r2SCAN+rVV10 run on clean W(110), full inhibitor layer of dichlorodimethylsilane (bound by SiMe2Cl2 → SiC2H6* + 2 Cl*), grafting density 2.0 molecules/nm², 1.48 nm² simulation cell (remark: its electronic state is in doubt) finished: maximum opening diameter after the weakest-bound molecule is lost = 4.2 Å, fractional surface coverage by the molecules' van der Waals spheres = 0.83, diameter of the largest pinhole in the layer = 2.4 Å, mean h_top of the molecules, measured from the surface = 4.5 Å
r2SCAN+rVV10 run on bare Mo(110), full inhibitor layer of butanethiol (bound by BuSH → C4H9S* + ½ H2), 1.54 nm² cell, 5.9 molecules per nm² finished: maximum opening diameter after the weakest-bound molecule is lost = 0.5 Å, fractional surface coverage by the molecules' van der Waals spheres = 1, diameter of the largest pinhole in the layer = 0.0 Å, mean h_top of the molecules, measured from the surface = 7.8 Å
r2SCAN+rVV10 run on non-crystalline HfO2 with 6.7 surface OH groups per square nanometer, full inhibitor layer of hexanethiol (bound by HexSH + OH* → C6H13S* + H2O), grafting density 4.2 molecules/nm², 1.19 nm² simulation cell (remark: one patch of a glass that a learned potential made; the full layer is unfavourable at 200 °C and 100 Pa) finished: maximum opening diameter after the weakest-bound molecule is lost = 2.8 Å, fractional surface coverage by the molecules' van der Waals spheres = 0.92, diameter of the largest pinhole in the layer = 1.9 Å, mean h_top of the molecules, measured from the surface = 7.3 Å